Simulation summary

Compound, Symmetry, System, Theory, Remark, Result
FeAlO4(110), "I4_1md, tetragonal", 8.7 Å slab, GGA-PBEsol, not the ground state, surface energy σ 1.00 J/m²
PbFe2P4O14, "P-1, triclinic", -, B3LYP, not the ground state, calculated max. energy gap near E_F 3.640 eV; calculated occupied-unoccupied gap 3.640 eV; maximum spin magnetic moment on a single atom 4.189 μB
yavapaiite-type BaHfP2O8, -, -, mBEEF, doubtful, hole effective mass (harmonic mean over directions) 4.510 mₑ
ScNbB3, "Cmcm, orthorhombic", -, GGA-PBEsol, -, wavenumber of the lowest-lying optical phonon at the Brillouin zone centre (negative if imaginary) 164.2 1/cm
La5Pd2Au, "I4/mcm, tetragonal", "neutral lanthanum vacancy (12-fold site), 32-atom host supercell", GGA-PBEsol, -, electronic DOS in a window of about ±0.4 eV centered on the Fermi energy 1.143 states/eV per atom
half-Heusler ZrPdGe, F-43m, "(110) surface, 10.8 Å film", HISS, -, calculated minimum direct band gap 0.478 eV
Sr2Pd(100), "I4/mcm, tetragonal", 3.7 Å slab, r2SCAN+D3(BJ)-ATM, -, vacuum work function 2.39 eV
TiNbCo2Al10, "I4/mmm, tetragonal", -, r2SCAN-L, doubtful: it includes the strain energy of another functional's geometry, E_form -0.43 eV per atom
Mn2Fe3Ni3, P4mm, "neutral Mn vacancy (next to 4 Fe and 8 Ni), 32-atom cell, from the pure elements", r²SCAN, -, E_f 2.54 eV
Pt2Cu, -, "film with its surfaces parallel to the (001) planes, ca. 11 Å thick", HSE, -, calculated band gap 0.00 eV
MgAgCl3, "P-31m, trigonal", "copper substituting for magnesium, 1 out of 6", HSE, doubtful, calculated max. energy gap near E_F 2.322 eV
Ti3NbN4, "Pm-3m, cubic", "iron substituting for titanium, 1 out of 12", GGA-PBEsol, doubtful, net μ_spin per cell 3.225 μB
Zr3Pt4Sb4, I-42m, "neutral Zr vacancy (site 2 of 2), 33-atom cell, from the pure elements", PET-OMat-S (machine-learned potential), -, E_f 3.10 eV
VRuMo2O10, "P4, tetragonal", "neutral oxygen vacancy (next to 2 Ru), relative to the pure elements, supercell of 28 atoms", SOGGA, doubtful: it includes the strain energy of another functional's geometry, E_f 3.67 eV
ZrTiNi2Ge4, P4mm, "Bi substituting for Ge (site 1 of 3), 1 in 16", BEEF-vdW, doubtful: it includes the strain energy of another functional's geometry, substitution energy E_sub 1.53 eV
Fe3Pt4Ni2, C2/m, "(100) surface, 15.7 Å film", r2SCAN+rVV10, -, net spin moment 1.43 Bohr magnetons per atom
HfNi2Si2(100), "P4/nmm, tetragonal", 5.5 Å slab, GGA-PBEsol, -, calculated band gap 0.00 eV
MgLaSn, "Fmmm, orthorhombic", -, SOGGA11, -, calculated band gap 0.00 eV
Zr3TiN4, "P-1, triclinic", -, r²SCAN, -, lattice constant a 3.190 Å; b-axis lattice constant 5.519 Å; lattice parameter c 5.527 Å
Ca2Pt3PdZn4, "C222, orthorhombic", "silver substituting for zinc (site 2 of 3), 1 out of 12", optB88-vdW, doubtful: it includes the strain energy of another functional's geometry, substitution energy E_sub 0.83 eV
Ti3NbMo5, Imm2, -, PET-MAD-S 1.6 (machine-learned potential), -, isotropic aggregate V_S 2.420 km/s; θ_D from elastic constants 320.1 K
Sc3Au2Cu(110), "P4/mmm, tetragonal", 11.7 Å slab, GGA-PBEsol, -, surface energy σ 1.32 J/m²
Li2RuSnO6(100), "Pnn2, orthorhombic", 4.9 Å slab, r²SCAN, -, mean nearest-neighbor separation 1.884 Å; slab thickness d between the centres of the outermost atoms 4.856 Å; shortest interatomic distance d_min 1.676 Å
MoSi2-type Au2Al, I4/mmm, "Cd substituting for Al, 1 in 16", r²SCAN, -, "lattice constant a 3.341 Å; lattice parameter c 8.882 Å; ⟨d_NN⟩ (dopant site, 14-fold coordination) 3.004 Å; ΔV_atom/V_atom 0.902 %"
IrRh3P8, P1, -, GGA-PBEsol, -, E_form -0.75 eV per atom
ScBiS3(100), "P2_1/m, monoclinic", 6.1 Å slab, GGA-PBEsol, -, calculated minimum direct band gap 1.778 eV
CdSiN2(010), "Pna2_1, orthorhombic", 6.7 Å slab, DFT-LDA, -, surface energy σ 2.10 J/m²
Ga5P2As2Sb, C2, -, GGA-PBEsol, -, lattice constant a 12.62 Å; b-axis lattice constant 5.659 Å; lattice parameter c 8.926 Å; theoretical density 5.014 g/cm3; mean nearest-neighbor separation 2.406 Å; lattice angle β of the conventional cell 134.8 deg
LaPt4, I4/mmm, -, HSE, -, E_form -0.59 eV per atom
caesium nitrite, "P3_121, trigonal", "germanium substituting for nitrogen, 5.56% Ge doping", DFT-LDA, -, net μ_spin per cell 1 μB; maximum spin magnetic moment on a single atom 0.373 μB
Y2PtAl, P4/mmm, "(110) surface, 12.5 Å film", r2SCAN+D3(BJ)+SOC, -, surface energy σ 1.45 J/m²
Pb3P2Se6, "P-3, trigonal", -, r²SCAN, -, theoretical density 6.050 g/cm3; mean nearest-neighbor separation 2.494 Å; lattice constant a 7.368 Å; lattice parameter c 6.757 Å; average distance between Pb and its 6 nearest neighbours 3.123 Å